| compound | symmetry | case | theory | theoretical direct band gap [eV] |
|---|---|---|---|---|
| CdGeN2 | R-3m | on the lattice of ZnGeN2 | mBJ | 2.933 |